DFT results

amorphous SiO2/HfO2 with an oxide layer of 75% Ac and 25% Ti; r2SCAN meta-GGA (remark: a learned potential made the glass); V_th shift: -0.487 V; added thickness: 3.11 Å; relative energy per cation (crystalline oxide = 0): -0.650 eV